ωB97X-D3(BJ) run on pre-reactive complex for the protonolysis reaction Ta(CH3O)2F3 + CH3OH → Ta(CH3O)3F2 + HF in the gas phase, multiplicity: singlet finished: length of the Ta–F bond that is cleaved in the reaction = 1.93 Å, Mayer bond order (MBO) of the Ta–F bond cleaved during the reaction = 0.90, length of the H–O bond that is cleaved in the reaction = 0.97 Å, Mayer bond order (MBO) of the H–O bond cleaved during the reaction = 0.94, d(Ta–O) for the bond formed by the reaction = 2.29 Å, Ta-O MBO (bond formed on reaction) = 0.34